Al (space group Im-3m) was studied in optB88-vdW, where its density of states within about 0.2 eV of the Fermi energy equals 0.428 states/eV per atom, its Fermi velocity averaged over the Fermi surface equals 16.98 10⁵ m/s and its energy with respect to the hexagonal close-packed structure equals 61.38 meV per atom. WCuS4 (space group P-1, no. 2) was studied in DFT-LDA, where its V/N equals 18 Å^3/atom.